Calculated properties

HSE06 predicts that Ba(AsF6)(BF4) (Pnma, No. 62) has an electronic permittivity of 1.87, a refractive index of 1.37, a birefringence of 0.004, a reflectance below the gap of 0.024 and an electronic polarisability of 10.7 Å³ per formula unit.
HSE06 predicts that SrAg2GeS4 (I222, No. 23) has an electronic permittivity of 5.67, a refractive index of 2.38, a birefringence of 0.214, a reflectance below the gap of 0.167 and an electronic polarisability of 26.3 Å³ per formula unit.
HSE06 predicts that BiSbTe2S (R3m, No. 160) has an electronic permittivity of 19.2, a refractive index of 4.38, a birefringence of 1.114, a reflectance below the gap of 0.395 and an electronic polarisability of 31.7 Å³ per formula unit.
HSE06 predicts that β-LaSc3(BO3)4 (R32) has an electronic permittivity of 3.29, a refractive index of 1.81, a birefringence of 0.083, a reflectance below the gap of 0.084 and an electronic polarisability of 23.0 Å³ per formula unit. Experiment gives LaSc3(BO3)4 (phase not stated) a refractive index of 1.828 (single crystal, at 1000 nm, along z).
r²SCAN gives Mg5ZnO6 (C2/m, No. 12) an electronic permittivity of 3.23, an ionic permittivity of 8.12, a refractive index of 1.80, a birefringence of 0.001, a reflectance below the gap of 0.081 and an electronic polarisability of 11.4 Å³ per formula unit.
r²SCAN predicts that 27R-silicon carbide has an electronic permittivity of 6.62, an ionic permittivity of 3.33, a refractive index of 2.57, a birefringence of 0.046, a reflectance below the gap of 0.194 and an electronic polarisability of 3.22 Å³ per formula unit. In the lab, SiC (moissanite, P63mc) shows a refractive index of 2.69 (single crystal). In the lab, SiC (phase not stated) shows an electronic permittivity of 6.7 (table mostly at 300 K) and a size of the birefringence of 0.043 (single crystal, at 589 nm).
r2SCAN and r2SCAN+rVV10 gives BaYAuSe2S (Cmcm, No. 63) (remark: has imaginary modes) an electronic permittivity of 7.15, a refractive index of 2.67, a birefringence of 0.161, a reflectance below the gap of 0.208, an electronic polarisability of 24.4 Å³ per formula unit and a highest polar longitudinal frequency of 261 cm-1.
HSE06 predicts that NaMn(SCN)3·3H2O (P-3) has an electronic permittivity of 3.02, a refractive index of 1.74, a birefringence of 0.197, a reflectance below the gap of 0.072 and an electronic polarisability of 25.3 Å³ per formula unit.
HSE06 predicts that BaCrF4 (I4/mcm, No. 140) has an electronic permittivity of 2.27, a refractive index of 1.51, a birefringence of 0.007, a reflectance below the gap of 0.041 and an electronic polarisability of 7.20 Å³ per formula unit.
HSE06 predicts that CoZr6Cl15 (Im-3m, No. 229) has an electronic permittivity of 4.43, a refractive index of 2.10, a birefringence of 0.000, a reflectance below the gap of 0.127 and an electronic polarisability of 68.9 Å³ per formula unit.
r2SCAN+U and HSE06 predicts that Ca2ZnFeSi4O12 (C2, No. 5) has an electronic permittivity of 2.97, an ionic permittivity of 6.26, a refractive index of 1.72, a birefringence of 0.032, a reflectance below the gap of 0.071 and an electronic polarisability of 21.2 Å³ per formula unit.
r2SCAN and r2SCAN+rVV10 gives Ba2CdTe3 (Pnma) an electronic permittivity of 6.48, an ionic permittivity of 6.32, a refractive index of 2.55, a birefringence of 0.031, a reflectance below the gap of 0.190 and an electronic polarisability of 34.6 Å³ per formula unit.